1. wurtzite aluminum nitride, Be–Si defect pair (Be_Al–Si_Al), charge +1, spin 1/2, about Cs symmetry, nucleus: N with 4 Al at 1.89 to 1.90 Å, 2.89 Å from the atom with the most spin, mean of 2 alike: DD-PBE0 on HSE06 geometries isotropic hyperfine parameter A_iso of ¹⁴N 3.44 MHz, ¹⁴N dipolar HFCC A_dip (A∥ = A_iso + 2A_dip) 2.49 MHz, ¹⁴N nuclear quadrupole coupling constant 0.21 MHz, Voronoi atomic spin population ρ 0.043 electrons